DFT results

## B27 titanium monosilicide, (001)-oriented surface, 4.9-Å-thick slab
DFT (LDA) results
E_vac − EF: 4.56 eV